Formula & System & Functional & Remark & Result \\
\hline
decomposition of surface-bound Si$_3$H$_8$ to surface-bound SiH$_3$SiH$_2$SiH$_2$ and H on Si-terminated CoSi$_2$(111) bearing an EtCp precoverage of 3.4 per nm² & periodic surface cell of 1.49 square nanometres & harmonic transition-state theory on RPBE//rev-vdW-DF2 & the layer has a lower arrangement that the search missed; the barrier may be too high, as the path starts above the reactants' lowest state & common logarithm of the reaction probability per surface collision from the gas phase at 300 °C, layer blocking not included -30.2 \\
otherwise hydrogen-terminated Ge(001) 2x1 surface & reaction Ga(C2H5)2* → GaH(C2H5)* + C2H4(g) (β-hydride elimination; the group's β H atom goes to the Ga atom that bore the alkyl) at the two atoms of one dimer (Ge-Ga(C2H5)2 and Ge-H), 2.56 nm² simulation cell & rev-vdW-DF2//r2SCAN+rVV10 & not checked against measurements & activation energy barrier (E$_a$) 1.31 eV; reverse reaction barrier relative to the adsorbed product state 0.47 eV; E$_a$,overall incl. desorption (largest energy increase from any state to a later one) 1.36 eV \\
O vacancy with added H near the interface of SiO$_2$ on the polar faces of GaN & 1.2 Å deep in a-SiO$_2$ on Ga-face GaN (0001), interface 1 & HSE06 hybrid DFT & one site in one model & integrated spin density in charge state -1 0.00 μB; shortest bond length of the H atom, to Si, charge state -1 1.684 angstrom; atomic charge of H in the intrinsic atomic orbital basis, charge state -1 -0.15 e \\
amorphous In-Ga-Zn oxide (In:Ga:Zn = 3:1:1) & O atom (bonded to 1 In, 1 Ga and 2 Zn; to 2 In, 1 Ga and 2 Zn without the defect; 2.71 Å from the defect) at interstitial H (charge -1; as a hydroxyl; nearest metals Ga at 2.4 Å, Zn at 2.5 Å, In at 2.6 Å, In at 2.8 Å and In at 2.9 Å) & LAK on r2SCAN geometries & such values missed their lab check; a learned potential made the glass; it may ionize in a larger cell; metals trap two of the electrons, and in HSE06 such forms are almost never as stable as charge +1; includes a lasting rearrangement of the glass & oxygen-17 quadrupolar coupling C_Q 2.24 MHz \\
aqueous [Mn(C2H4NO2)2(H2O)2] & distorted octahedral, sextet, ligand bound by 2 amine N and 2 carboxyl O; ligand, in any protonation state: glycinate & ωB97M-V/SMD//B3LYP-D4 with no outer waters & - & intrinsic atomic orbital (IAO) charge of the Mn atom 1.42 e; mean intrinsic atomic orbital charge per glycinate ligand -0.78 e; average net charge per water ligand from IAO population analysis 0.07 e; highest IAO charge on any H atom 0.430 e; spin population at the Mn center 4.79 \\
amorphous indium gallium zinc oxide with an atomic ratio of In:Ga:Zn = 1:1:2 & O atom (neighbours Ga at 1.82 Å (which has 4 O), Ga at 1.86 Å (3 O), Zn at 1.97 Å (4 O); 3.42 Å from the defect) at an O vacancy with one H 2.2 Å away (charge 0; as H on metal; the missing O was bonded to 2 Ga and 1 Zn; the metals nearest to the vacant site are Ga at 1.9 Å, Zn at 2.5 Å, Ga at 2.7 Å, Zn at 3.1 Å and Zn at 3.2 Å) & r2SCAN meta-GGA & a learned potential made the glass; this form is never the stable one in HSE06 & N$_s$↑ − N$_s$↓ in the atom's PAW sphere 0.008 electrons; p-orbital spin population in the atom's PAW sphere 0.061 electrons \\
Si0.5Ge0.5(100)-(2×1), with one F on each dimer atom & etch step F2(g) → F (on a further Ge and a further Ge) + F (on the site's neighbour Ge), with the surface's Ge-Ge parted (the first reaction of F2 near the Si-Ge back bond of (*Ge)(*GeF)(*Si)SiF), near the site: one Ge that starts bonded to Si at 2.39, Ge at 2.44, Ge at 2.44 and Ge at 2.45 Å, 1.22 nm² cell & r2SCAN+rVV10 & one random arrangement of the alloy & TS bond distance of the F–F bond cleaved in the reaction 1.45 angstrom \\
silicon dangling bond with two O back-bonds and one Si back-bond near the SiO$_2$/Si(111) interface & 1.4 Å into the amorphous SiO2 from interface 1, total charge 0, reaction: Si-H + HF → Si-F + H2 & HSE06 hybrid DFT & one path at one site in one model; an end point may not be fully relaxed; not checked against measurements & forward activation energy 1.07 eV \\
TiN/o-Hf$_{0.5}$Zr$_{0.5}$O$_2$/TiN stack in short circuit ((001)-oriented Pca2_1 film, Ti-terminated (111) electrodes) & 8 cation planes thick, ordered alloy, rock-salt TiN strained to fit the film, abrupt single-domain model, polarization counted from cubic fluorite, with W in place of all the outermost cations and 1 O added for each outermost cation at its top interface, polarized away from the top interface, planes counted from the interface that the polarization points away from & r2SCAN+rVV10 & not checked against measurements; the film became distorted at an interface & layer-resolved out-of-plane cation–anion polar shift (cation layer 7) 0.13 angstrom \\
rutile (TiO$_2$) & Ga$_{Ti}$ defect, total spin moment of 2 μB in the +1 charge state and 1 μB in the 0 charge state & HSE06 hybrid DFT & depends on the cell's size; from an extrapolated curve; such barriers missed their lab check, and real ones can be far lower & height of the crossing point above the initial-state minimum in the configuration coordinate diagram, electron capture at q = +1 0.79 eV; Marcus barrier for conduction-band electron capture by the +1 charge state 0.68 eV \\
gaseous TiF4(CO) & name: carbonyltetrafluorotitanium & binary-encounter-Bethe (BEB) theory on G0W0 levels//ωB97X-D3(BJ) & not checked against measurements & maximum of the total ionization cross section σ$_{ion}$(E) for electron collisions 10.5 Å²; peak position of the electron-impact ionization cross section 114 eV \\
bare MgO(100) & ordered monolayer of the thiol C18H38S (R-SH → RS* + H*, R = octadecyl, H* on a surface anion), 3.25 molecules per nm², 2 per cell & rev-vdW-DF2 & not checked against measurements; protons moved, so the layer isn't quite the equation's product & reaction energy per molecule relative to the uncoated surface and gas-phase molecules (negative = favorable) -1.98 eV; SAM formation energy per area vs the unfunctionalized surface and gas-phase precursor (favorable when negative) -6.4 eV/nm² \\